Simulation summary

[RPBE at r2SCAN's lattice] AlAs (aluminum arsenide), (Be_Al–Vac_As) defect complex, charge state +2, C_3v symmetry: average Be–As bond length (3 bonds of the defect Be, 64-site supercell, single k-point) = 2.200 Å